Computed values

[RPBE] Ru-decorated Σ27 (115)[1-10] STGB in face-centered cubic Cu, 1.0 solute atoms per nm² (remark: the same calculation in r2SCAN missed its lab check; may depend on the cell's size): segregation energy from its most stable site in bulk Cu (negative if bound) (most stable site) = -0.09 eV